Computed values

compound  symmetry  case  theory  result
intermetallic CaAu7  Fm-3m, cubic  neutral native gold interstitial, 32-atom host supercell  PBEsol  mean density of states in a window of roughly ±0.4 eV centred on EF 0.295 states/eV per atom
(110)-oriented intermetallic RhPtNiGa surface  F-43m, cubic  8.4 Å thick film  N12  computed band gap Eg 0.00 eV
intermetallic Au5Cu4Al  P4/mmm, tetragonal  neutral antisite gold on the copper sublattice (next to 1 Al, 8 Au and 5 Cu), 40-atom supercell, referenced to the pure elements  PET-MAD-S 1.6 (machine-learned potential)  E_f 0.29 eV
magnesium indium nitride (Mg2InN)  R-3m, rhombohedral  (11-20) facet, 6.4 Å thick film  PBEsol  mean density of states in a window of roughly ±0.2 eV centred on EF 0.214 states/eV per atom